First-principles data

crystal & space group & system & method & remark & result \\
\hline
Mo2Co & I4/mcm & - & optB86b-vdW & - & density of states N(E) averaged over approximately E_F ± 0.2 eV 1.103 states/eV per atom \\
Cd3In & Pm-3m & (001) biaxial strain, ε = +2.4% & WC & - & density of states N(E) averaged over approximately E_F ± 0.2 eV 0.378 states/eV per atom; Fermi-surface average of v_F 12.99 10⁵ m/s; avg. in-plane stress (+ = tension) 2.017 GPa \\
ScTe4 & P4/mcc & - & r2SCAN & doubtful & density of states N(E) averaged over approximately E_F ± 0.2 eV 0.355 states/eV per atom \\
Ti2AlN MAX phase & - & -1.6% uniaxial deformation along [0001] & LDA & - & density of states N(E) averaged over approximately E_F ± 0.2 eV 0.457 states/eV per atom \\
CaCu4As2 & R-3m & under +2.4% shear between [11-20] and [1-100] & WC & - & density of states N(E) averaged over approximately E_F ± 0.2 eV 0.220 states/eV per atom \\
Au6AgAl2 & Fmmm & - & HSE12s & - & density of states N(E) averaged over approximately E_F ± 0.2 eV 0.216 states/eV per atom \\
TaSe2 & R-3m & +2.4% uniaxial deformation along [1-100] & vdW-DF2 & - & density of states N(E) averaged over approximately E_F ± 0.2 eV 0.750 states/eV per atom; Fermi-surface average of v_F 3.678 10⁵ m/s; ΔE vs. the undeformed cell 3.896 meV atom⁻¹; stress along the uniaxial loading direction (positive for tension) 1.991 GPa \\
ordered CdS0.4Se0.6 & I4/mmm & - & WC & - & density of states N(E) averaged over approximately E_F ± 0.2 eV 0.233 states/eV per atom \\
Nb3CN2 & Immm & under +4.5% shear between [010] and [001] & r2SCAN+rVV10 & - & density of states N(E) averaged over approximately E_F ± 0.2 eV 0.368 states/eV per atom \\
ordered Sn0.375Ge0.375Si0.25 & R3m & - & HSE06 & - & density of states N(E) averaged over approximately E_F ± 0.2 eV 0.088 states/eV per atom \\
ZrTi2NiSi4 & Pm & under biaxial strain of -3.6% in the (001) plane, other dimensions fixed & LDA & - & density of states N(E) averaged over approximately E_F ± 0.2 eV 0.530 states/eV per atom; ΔE vs. the undeformed cell 51.11 meV atom⁻¹; avg. in-plane stress (+ = tension) -16.83 GPa \\
CaAg2Si2 & I4/mmm & (100) biaxial strain, ε = -1.2% & r2SCAN+rVV10 & - & density of states N(E) averaged over approximately E_F ± 0.2 eV 0.261 states/eV per atom; ΔE vs. the undeformed cell 3.137 meV atom⁻¹; avg. in-plane stress (+ = tension) -2.303 GPa \\